Q: What does r²SCAN+D3(BJ) give for MoW3S8 [Imm2, #44] (-1.5% [100] uniaxial strain, lateral dimensions fixed) (remark: doubtful)?
A: The electron effective mass m* is 0.56 m_e.

Q: What does PBEsol give for K6ZnCdH10 [I-42m, #121]?
A: The electron effective mass m* is 0.59 m_e.